At the G₀W₀@r2SCAN (with r2SCAN's spin-orbit coupling added) level, Zn2SeCl2 (C2) shows a calculated G0W0+SOC direct band gap of 4.44 eV and a calculated difference between the direct and fundamental band gaps (G0W0+SOC) of 0.00 eV. According to G₀W₀@r2SCAN (with r2SCAN's spin-orbit coupling added), NbNaS2 (P63/mmc) has a calculated G0W0+SOC direct band gap of 1.82 eV and a calculated difference between the direct and fundamental band gaps (G0W0+SOC) of 0.63 eV. According to G₀W₀@r2SCAN (with r2SCAN's spin-orbit coupling added), Cs2GeTeS2 (C2/m) has a calculated G0W0+SOC direct band gap of 3.49 eV and a calculated difference between the direct and fundamental band gaps (G0W0+SOC) of 0.11 eV. At the G₀W₀@r2SCAN (with r2SCAN's spin-orbit coupling added) level, Cd5Te4Cl2 (P-4m2) shows a calculated G0W0+SOC direct band gap of 1.69 eV and a calculated difference between the direct and fundamental band gaps (G0W0+SOC) of 0.01 eV. According to G₀W₀@r2SCAN (with r2SCAN's spin-orbit coupling added), InCdLiSe3 (Cm) has a calculated G0W0+SOC direct band gap of 2.38 eV and a calculated difference between the direct and fundamental band gaps (G0W0+SOC) of 0.00 eV. According to G₀W₀@r2SCAN (with r2SCAN's spin-orbit coupling added), Ag2ZrTeO6 (R-3) has a calculated G0W0+SOC direct band gap of 3.71 eV and a calculated difference between the direct and fundamental band gaps (G0W0+SOC) of 0.08 eV. At the G₀W₀@r2SCAN (without spin-orbit coupling, for such light atoms) level, Li2SiO3 (Cmc21) shows a calculated G0W0+SOC direct band gap of 9.35 eV and a calculated difference between the direct and fundamental band gaps (G0W0+SOC) of 0.37 eV. According to G₀W₀@r2SCAN (with r2SCAN's spin-orbit coupling added), RbCaSb (P4/nmm) has a calculated G0W0+SOC direct band gap of 2.70 eV and a calculated difference between the direct and fundamental band gaps (G0W0+SOC) of 0.05 eV. According to G₀W₀@r2SCAN, Be2P2S6 (P-1) has a calculated G0W0+SOC direct band gap of 3.64 eV and a calculated difference between the direct and fundamental band gaps (G0W0+SOC) of 0.24 eV. At the G₀W₀@r2SCAN (with r2SCAN's spin-orbit coupling added) level, Cd3PI3 (Pmm2) shows a calculated G0W0+SOC direct band gap of 2.51 eV and a calculated difference between the direct and fundamental band gaps (G0W0+SOC) of 0.00 eV. According to G₀W₀@r2SCAN (with r2SCAN's spin-orbit coupling added), NbNaS3 (Pna21) has a calculated G0W0+SOC direct band gap of 1.31 eV and a calculated difference between the direct and fundamental band gaps (G0W0+SOC) of 0.00 eV. At the G₀W₀@r2SCAN (with r2SCAN's spin-orbit coupling added) level, RbICl2 (R-3m) shows a calculated G0W0+SOC direct band gap of 4.90 eV and a calculated difference between the direct and fundamental band gaps (G0W0+SOC) of 0.41 eV. According to G₀W₀@r2SCAN (with r2SCAN's spin-orbit coupling added), Be2ZnI4Br2 (P42/m) has a calculated G0W0+SOC direct band gap of 5.42 eV and a calculated difference between the direct and fundamental band gaps (G0W0+SOC) of 0.00 eV. At the G₀W₀@r2SCAN (with r2SCAN's spin-orbit coupling added) level, hexagonal BiPO4 (P3121) shows a calculated G0W0+SOC direct band gap of 6.05 eV and a calculated difference between the direct and fundamental band gaps (G0W0+SOC) of 0.11 eV. According to G₀W₀@r2SCAN (with r2SCAN's spin-orbit coupling added), KInS2 (R-3m) has a calculated G0W0+SOC direct band gap of 3.40 eV and a calculated difference between the direct and fundamental band gaps (G0W0+SOC) of 0.15 eV. According to G₀W₀@r2SCAN (with r2SCAN's spin-orbit coupling added), AgYO2 (R-3m) has a calculated G0W0+SOC direct band gap of 4.60 eV and a calculated difference between the direct and fundamental band gaps (G0W0+SOC) of 0.34 eV.